DFT results

| Compound | Symmetry | Functional | Formation energy per atom [eV atom⁻¹] |
|---|---|---|---|
| NiCu₂Al | #123 | DFT (PBEsol) | -0.3 |
| HfPdCu | I4mm | RPA@r2SCAN | -0.5 |